Calculated properties

We ran DFT-r2SCAN on an O vacancy with added 2 H near the interface of amorphous SiO2 on amorphous InGaZnO4 (model 2) (1.3 Å into the amorphous InGaZnO4 from interface 2) (remark: one site in one model; a lower structure may be missing; the passivant doesn't stay bonded at the defect; an unsure charge correction; not checked against measurements) and found that its binding energy (positive if bound) relative to 2 separate atoms of interstitial H 5.0 Å into the amorphous InGaZnO4 (Fermi level at the VBM of amorphous InGaZnO4) is -0.08 eV and its binding energy (positive if bound) relative to 2 separate atoms of interstitial H 5.0 Å into the amorphous InGaZnO4 (Fermi level at mid-gap of amorphous InGaZnO4) is -0.08 eV.